compound; system; theory; remark; quadrupole coupling C_Q of ¹¹⁵In [MHz]
low-density a-InGaZnO4 model with ρ = 5.53 g·cm⁻³; "In atom (bonded to 6 O; 3.30 Å from the defect) at interstitial H (charge +1; as a hydroxyl; nearest metals In at 2.6 Å, In at 2.6 Å, Zn at 2.8 Å, Ga at 3.0 Å and Ga at 3.0 Å)"; HSE06 on r2SCAN geometries; "such values missed their lab check, which had only other elements; a learned potential made the glass"; -234